DFT results

At the GGA-PBEsol level, S2 Se1 Te1 Zn4 (space group Pmm2) (-2% biaxial strain in the (010) plane) (remark: doubtful) shows a static dielectric constant κ of 10.2. At the SevenNet-l3i5 (machine-learned potential) level, Al3 Ga1 In4 S12 (space group R3) shows a bulk modulus B_0 of 79 GPa.